First-principles data

[DFT-PBEsol] TiWPd2Si4 in P4/mmm, Cu substituting for Pd (14-fold site), 1 in 8: a-axis lattice constant = 4.117 Å, unit cell dimension c = 6.497 Å, average of the 14 shortest interatomic distances from the doping site = 2.791 Å, relative change in mean atomic volume = -0.375 %
[DFT-PBE] SmCd in Pm-3m: a-axis lattice constant = 3.905 Å, calculated density = 7.329 g/cm³, ⟨dNN⟩ = 3.382 Å, min. internuclear distance = 3.382 Å [experiment: a = 3.779 Å (CsCl type, 298 K)]